Calculations on tricarbonyl(trimethylenemethane)ruthenium adsorbed on amorphous Si2N2O (1.7 NH2/nm², 3.4 OH/nm², 3.4 NH/nm²) (1.18 nm² surface unit cell, gas-phase pressure of 10 Pa) with transition-state theory on HSE06-D3(BJ)//r2SCAN+rVV10 (remark: not checked against measurements; one patch of a glass that a learned potential made; the slab has a lower form) yield a log₁₀ of the equilibrium fractional surface coverage of the undissociated molecule at 250 °C, reactions excluded of -6.5.